Computed values

crystal; space group; system; functional; result; lab value
LaGd2CuO6; P-1, no. 2; -; r2SCAN+U, with HSE06's ε∞; "wavenumber of the highest vibrational mode at the Brillouin zone center with TO–LO splitting 660 cm⁻¹; birefringence in the static limit 0.689"; -
MgHgTe2; I-42d; temperature: 300, mass of: Mg, mass: 200.6; Boltzmann equation in the hybrid HSE06, with Mg's mass set to 200.6; "wave-like tunneling fraction of κL at 300 K from the HSE06 Boltzmann transport equation with one element's atomic mass altered 4.00 %; relative contribution of four-phonon processes to the scattering of heat-carrying modes at 300 K, from the HSE06 Boltzmann transport equation with the atomic mass of one element modified 35.0 %; κL-weighted median phonon MFP at 300 K (HSE06 BTE, one element's atomic mass modified) 93.2 nm; a-axis phonon thermal conductivity κph at T = 300 K from HSE06 Boltzmann transport with one element's mass artificially changed 1.93 W/(m·K); κph,b (300 K, HSE06 BTE, modified mass for one atomic species) 1.93 W/(m·K); κ_lat,c (300 K, BTE, HSE06, mass substitution on one element) 1.92 W/(m·K)"; -
cubic perovskite SrSnO3; -; -; DFT (r2SCAN); "modulus of rigidity 102 GPa; Young's modulus 254 GPa"; -
Y3Cu2Al7; R-3m; -; DFT (r2SCAN); "plasma frequency anisotropy ωp,mid/ωp,max along the principal axes 1; solar-weighted absorptance of a planar surface 41 %; T_vis (daylight, 10 nm thick film) 15.4 %; negative of the ratio of the real to the imaginary part of the permittivity at 555 nm 0.03; optical reflectivity at a wavelength of 555 nm 59 %; reflectivity difference ΔR between polarisations at λ = 555 nm 0 points"; -
B2 ScMg(110) slab; Pm-3m, no. 221; -; DFT (r2SCAN); workfunction 3.8 eV; -
Mg3CdO4; Cm; -; DFT (r2SCAN); "modulus of rigidity 39 GPa; Young's modulus 104 GPa"; -
MoCl3; P6_3/mcm, no. 193; -; r2SCAN+U+rVV10; "calculated density 3.29 g/cm³; energy relative to competing phases 45 meV atom⁻¹"; MoCl3 (α, C2/m): density = 3.74 g/cm³
Ni3RuSi2; P21/m; -; DFT (r2SCAN); "calculated density 8.11 g/cm³; energy relative to competing phases 13 meV atom⁻¹; cohesive energy Ec 5.44 eV/atom; electronic DOS g(EF) 0.65 per eV per atom"; -
InSnO3; P-31m; -; DFT (r2SCAN); ΔHf -1.6 eV/atom; -
Ta2Cr2C3; C2/m, no. 12; -; DFT (r2SCAN); "average interband ε2 from 800 to 2500 nm 40.2; volume-normalized absorption cross-section of a small spherical particle in water, averaged over λ = 700–1350 nm 4.4 μm² per μm³; volume-normalized absorption cross-section of a small spherical particle in water, averaged over λ = 400–700 nm 13.3 μm² per μm³"; -
ilmenite AgSbO3; R-3, no. 148; -; r2SCANh; static relative permittivity 10; -
MgCdSe2; P-4m2, no. 115; -; ensemble Monte Carlo (on r2SCAN's valleys corrected by HSE06); "average electron transit velocity for the first 50 nm traveled in a 100 kV/cm field 2.49 10⁷ cm/s; v_drift (electrons, F = 100 kV/cm) 1.27 10⁷ cm/s"; -
Ca6HfO8; Fm-3m, no. 225; -; Boltzmann equation in r2SCAN; "off-diagonal fraction κOD/κL at 300 K (BTE, r2SCAN) 4.75 %; κL,max/κL,min at 300 K (r2SCAN, BTE) 1.00; lattice thermal conductivity along the least conductive direction at 300 K (BTE, r2SCAN) 7.53 W/(m·K); mode-averaged phonon linewidth normalized by frequency at 300 K with the r2SCAN meta-GGA 1.8 %; average κL (r2SCAN, 300 K) 7.53 W/(m·K)"; -
Cu2BeSnTe4; I-4, no. 82; -; HSE06+D3; net magnetization 0.0 μ_B/atom; -
AcN; P63mc; start: r²SCAN; G₀W₀@r2SCAN; "min. Eg^dir (G0W0, r2SCAN start) 1.61 eV; difference between the direct and fundamental band gaps (G0W0 from r2SCAN) 0.65 eV"; -
La2Ni2Ag(010) slab; Cmmm, no. 65; no spin; DFT (r2SCAN); workfunction 3.5 eV; -
La2GdSi2(111) slab; P4/mbm, no. 127; -; DFT (r2SCAN); workfunction 3.5 eV; -
Ca3Al4Si6; P-3m1, no. 164; -; linear response in PBEsol; electron-phonon coupling strength 0.29; -
Ga3AlN4(010) slab; Pm, no. 6; -; DFT (r2SCAN); γ_surf 2.1 J/m^2; -
BaTi2Nb2O6; P4/mmm, no. 123; -; DFT (r2SCAN); net magnetization 0.0 μ_B/atom; -
Sc3GeTe2; Fddd; -; DFT (r2SCAN); net magnetization 0.0 μ_B/atom; -
Hf9W4Co(0001) slab; P6_3/mmc, no. 194; no spin; DFT (r2SCAN); γ_surf 2.4 J/m^2; -
Ag2BeSiTe4; I-42m, no. 121; temperature: 900, bands: hse06, carriers: holes, doping: 19; strained cells' levels (r2SCAN, without spin-orbit coupling); valence-band deformation potential 2.5 eV; -
MgGa2GeN4; I-42m; -; r2SCAN+rVV10; "calculated density 5.30 g/cm³; energy relative to competing phases 24 meV atom⁻¹; cohesive energy Ec 4.62 eV/atom"; -
Ti4Co25; I-43m, no. 217; -; DFT (r2SCAN); ΔHf -0.1 eV/atom; -
Sc2Ti2N3; C2/m, no. 12; -; DFT (r2SCAN); electrical resistivity due to phonon scattering at 300 K in the direction of highest conductivity (r²SCAN plus any spin-orbit coupling correction) 34.07 μΩ-cm; -
FeCo4; I4/m, no. 87; double counting: fixed, bands: r2scan, kelvin: 600; r2SCAN+DMFT at 600 K with a fixed double counting; "resistivity change with the assumed scattering rate scaled by 0.1 33 %; paramagnetic-state electron thermal conductivity at 600 K from dynamical mean-field theory 42.2 W/(m·K)"; -
Y6CoBi2(010) slab; Imm2, no. 44; -; r2SCAN+rVV10; workfunction 3.2 eV; -
In3GaO6; R3, no. 146; -; DFT (r2SCAN); net magnetization 0.0 μ_B/atom; -
Ag2CuRuO4; P2/m, no. 10; temperature: 300, mass of: Ru, mass: 54.9; Boltzmann equation in r2SCAN+U, with Ru's mass set to 54.9; "average phonon linewidth-to-frequency ratio at 300 K from the r2SCAN+U Boltzmann transport equation with the mass of one element modified 3.00 %; fraction of κL due to wave-like tunneling at 300 K from the r2SCAN+U Boltzmann transport equation with one element's atomic mass altered 5.00 %; four-phonon scattering fraction for heat-carrying phonons at 300 K (BTE, r2SCAN+U, one element's mass changed) 16.0 %; phonon mean free path at 50% cumulative lattice thermal conductivity at 300 K (BTE, r2SCAN+U, one element's mass changed) 11.1 nm"; -
SrBi2O6; P-31m; -; DFT (r2SCAN); "calculated density 6.92 g/cm³; energy relative to competing phases 21 meV atom⁻¹; cohesive energy Ec 4.09 eV/atom"; -
chalcopyrite ZnSiP2; I-42d, no. 122; -; DFT (r2SCAN); volume 19 A^3/atom; -